Calculated properties

Calculations on cubic Co3NiAl4 in Im-3m, #229 with r²SCAN yield a magnetization M of 0.2 μB/atom. Calculations on hexagonal IrSn in P6_3/mmc, #194 (same cell size and shape as AuSn) with GGA-PBE yield a magnetization M of 0.1 μB/atom. With GGA-PBEsol, we obtain for cubic BaRh2 in Fd-3m, #227 (remark: doubtful) a magnetization M of 0.0 μB/atom. With LDA, we obtain for cubic ZrCoSb in F-43m, #216 (same cell size and shape as TiCoSb) a magnetization M of 0.0 μB/atom. Calculations on cubic CaNiF3 in Pm-3m, #221 with GGA-PBEsol yield a magnetization M of 0.2 μB/atom. Calculations on hexagonal CsTiBr3 in P6_3/mmc, #194 with LDA (remark: doubtful) yield a magnetization M of 0.3 μB/atom.